Computed values

K2NaCoF6 [F-43m] | GGA-PBEsol | theoretical density 2.784 g/cc | mean nearest-neighbour (NN) spacing 2.195 Å | a-axis lattice constant 8.680 Å | mean K–neighbor distance (6 nearest neighbors) 2.756 Å | mean Na–neighbor distance (6 nearest neighbors) 3.080 Å
Ta3Mo [Fm-3m] | GGA-PBEsol | theoretical density 15.63 g/cc | mean nearest-neighbour (NN) spacing 2.804 Å | a-axis lattice constant 6.475 Å | mean Mo–neighbor distance (8 nearest neighbors) 2.804 Å | mean Ta–neighbor distance (8 nearest neighbors) 2.804 Å
lutetium niobate [P2/c] | r²SCAN | theoretical density 7.766 g/cc | mean nearest-neighbour (NN) spacing 1.961 Å | a-axis lattice constant 5.057 Å | b 5.362 Å | c 5.257 Å | interaxial angle β in the conventional cell 95.28 degrees
B3P2N [Cmc2_1] | GGA-PBE | theoretical density 3.119 g/cc | mean nearest-neighbour (NN) spacing 1.719 Å | a-axis lattice constant 9.015 Å | b 5.178 Å | c 4.944 Å | mean N–neighbor distance (4 nearest neighbors) 1.626 Å
Nb8C5N [Cmmm] | DFT-LDA | theoretical density 8.013 g/cc | mean nearest-neighbour (NN) spacing 2.143 Å | a-axis lattice constant 6.208 Å | b 8.784 Å | c 6.212 Å | mean N–neighbor distance (6 nearest neighbors) 2.153 Å
TaW [Pm-3m] | GGA-PBE | theoretical density 17.75 g/cc | mean nearest-neighbour (NN) spacing 2.809 Å | mean Ta–neighbor distance (8 nearest neighbors) 2.809 Å | mean W–neighbor distance (8 nearest neighbors) 2.809 Å
LuScSi2O7 [C2] | GGA-PBEsol | theoretical density 4.888 g/cc | mean nearest-neighbour (NN) spacing 1.728 Å | a-axis lattice constant 6.625 Å | b 8.645 Å | c 4.707 Å | interaxial angle β in the conventional cell 102.0 degrees
Y3TlZnAsP3 [R3m] | GGA-PBE | theoretical density 4.224 g/cc | mean nearest-neighbour (NN) spacing 2.650 Å | a-axis lattice constant 9.303 Å | c 11.09 Å | mean P–neighbor distance (4 nearest neighbors) 2.659 Å | mean As–neighbor distance (4 nearest neighbors) 2.760 Å